Simulation summary

formula & symmetry & case & functional & remark & electron affinity [eV] \\
\hline
magnesium copper arsenide MgCuAs & - & (11-20) slab, thickness: approx. 8 Å, indexing: ordered cell, substitution: Zn for outermost Mg & HSEsol+SOC & - & 4.35 \\
orthorhombic SnTiS$_{3}$Se (110) & Imm2, no. 44 & 10.1 Å thick film & r2SCAN+SOC & - & 5.14 \\
monoclinic BaH$_{4}$O$_{2}$Br$_{2}$ (001) & C2/c, no. 15 & 3.8 Å thick film & r2SCAN-L & - & 1.70 \\
AgBS$_{2}$ & - & (100) slab, around 13 Å in thickness, indices relative to the ordered structure's axes & PBEsol+D3(BJ) & - & 4.28 \\
Cs2IrOCl5 & Cmcm & (001) surface, 8.6 Å film & HISS & - & 4.43 \\
Mg2PbS3 & P-3m1 & (11-20) surface, 9.5 Å film & r2SCAN & - & 3.45 \\
rhombohedral tin mercury sulfide SnHgS$_{2}$ (11-20) & R-3m, no. 166 & 3.6 Å thick film & r2SCAN & - & 3.65 \\
monoclinic ordered Mg$_{0.5}$Cd$_{0.5}$S$_{0.5}$Se$_{0.5}$ (010) & Pm, no. 6 & 14.6 Å thick film & LDA & - & 4.36 \\
monoclinic AlB$_{2}$P$_{2}$As (100) & C2, no. 5 & 15.4 Å thick film & LDA & - & 4.63 \\
monoclinic actinium lanthanum sulfide AcLaS$_{4}$ (010) & Cm, no. 8 & 7.7 Å thick film & PBEsol & - & 2.95 \\
tetragonal cadmium zinc oxide CdZn$_{2}$O$_{3}$ (110) & I4/mmm, no. 139 & 6.7 Å thick film & PBEsol & - & 4.66 \\
Bi5SbSe2Te7 & Cm & sheet, 2 layers & HSE06+D3 & doubtful & 4.50 \\